- monoclinic HfO2, bismuth substitutional on hafnium, ground-state configuration in each charge state: HSE06 (remark: not checked against measurements) relaxation volume (charge +1, Fermi level at the valence band top) 2.9 Å³, relaxation volume (charge +1, Fermi level at the conduction band bottom) 2.9 Å³, slope of the formation energy with tensile biaxial strain in the (001) plane (charge +1, Fermi level at the valence band top) 1 meV/%, slope of the formation energy with tensile strain under uniaxial stress along [100] (charge +1, Fermi level at the valence band top) 21 meV/%
- interstitial Li in amorphous Si4O5N2, total charge +1, sample mean over the set of cells: PBEsol on r2SCAN geometries (remark: not checked against measurements; a learned potential made the glass) barrier to migrate 10 Å from its lowest site 0.67 eV
- the asymmetric 45.0° tilt grain boundary about [110], (-2 2 7)/(-5 5 3) in CsCl-type RuAl: r2SCAN (remark: a lower structure may exist) radius of the largest interstitial hole, to the nearest nucleus 2.14 Å
- quartz (SiO2) (No. 154), nitrogen–gallium complex (N_O–Ga_Si), charge 0, spin 1, about C1 symmetry, nucleus: Si with 3 O at 1.59 Å and 1 N at 1.77 Å, 1.77 Å from the atom with the most spin: r2SCAN on HSE06 geometries (remark: the isotropic part lacks core polarization) isotropic ²⁹Si hyperfine coupling a 29.9 MHz, axial ²⁹Si hyperfine coupling b (A∥ = a + 2b) -0.67 MHz